ZrScTi2Ni8Al4 in I4/mmm / r2SCAN / formation energy per atom -0.6 eV atom⁻¹
Ca2LaZn2Ga2 in R-3m / MACE-MPA-0 (machine-learned potential) / formation energy per atom -0.4 eV atom⁻¹
Hf3TiIn in Cmcm / r²SCAN+SOC (remark: doubtful: it includes the strain energy of another functional's geometry) / formation energy per atom -0.1 eV atom⁻¹
Hf6CoZn2 in P-62m / LDA (remark: doubtful: it includes the strain energy of another functional's geometry) / formation energy per atom -0.2 eV atom⁻¹
In2Al5P3Sb4 in R3m / r²SCAN+D3(BJ) / formation energy per atom -0.3 eV atom⁻¹
Ba4Pd5Rh3Cd4 in Cm / HSE06 (remark: doubtful: it includes the strain energy of another functional's geometry) / formation energy per atom -0.5 eV atom⁻¹
La2Ag2O5 in C2/m / SevenNet-0 (machine-learned potential) / formation energy per atom -2.0 eV atom⁻¹
AgRh5Co6Al4 in Cm / PET-OMat-S (machine-learned potential) / formation energy per atom -0.3 eV atom⁻¹
SrPd2Sb in Pnma / OFR2 (remark: doubtful: it includes the strain energy of another functional's geometry) / formation energy per atom -0.8 eV atom⁻¹
HfV3C4 in R-3m / HSE06 (remark: doubtful: it includes the strain energy of another functional's geometry) / formation energy per atom -0.6 eV atom⁻¹
Au3TaSe3S in R3m / rSCAN (remark: doubtful: it includes the strain energy of another functional's geometry) / formation energy per atom -0.4 eV atom⁻¹
CrB-type ScGa / PET-MAD-S 1.6 (machine-learned potential) / formation energy per atom -0.7 eV atom⁻¹
ordered CuAlS0.5Se1.5 in C2 / HSE06 / formation energy per atom -0.9 eV atom⁻¹
Nb3Te2 in I4/mmm / r²SCAN+D3(BJ) / formation energy per atom -0.4 eV atom⁻¹
ordered Al0.5In0.5SiS3 in P312 / rev-vdW-DF2 / formation energy per atom -0.8 eV atom⁻¹
Ir6Zn3Al2Ga in Cmmm / LDA (remark: doubtful: it includes the strain energy of another functional's geometry) / formation energy per atom -0.5 eV atom⁻¹
Y4HfC4N in I4/m / r2SCAN / formation energy per atom -0.7 eV atom⁻¹
PdPt3Sn8 in Pm-3m / PET-MAD-S 1.6 (machine-learned potential) / formation energy per atom -0.4 eV atom⁻¹
Co5Cu2 in R-3m / r²SCAN+rVV10 (remark: doubtful: it includes the strain energy of another functional's geometry) / formation energy per atom 0.1 eV atom⁻¹
Sc2Pt5Zn in Pbam / PBEsol / formation energy per atom -1.1 eV atom⁻¹
Co4Ni2Pt3Cu in Cm / r2SCAN / formation energy per atom 0.0 eV atom⁻¹
Ga2GeBi in I-42d / HSE06 (remark: doubtful: it includes the strain energy of another functional's geometry) / formation energy per atom 0.1 eV atom⁻¹
Cs2K2ZnSb2 in R-3m / HSE06 / formation energy per atom -0.5 eV atom⁻¹
ZrIrAs in P-62m / PBEsol / formation energy per atom -0.9 eV atom⁻¹